cubic SrTiO3 (space group Pm-3m), interstitial Ag by r2SCAN → closest silver–oxygen distance, charge state +3 1.97 Å, closest silver–oxygen distance, charge state +2 2.09 Å, closest silver–oxygen distance, charge state +1 2.19 Å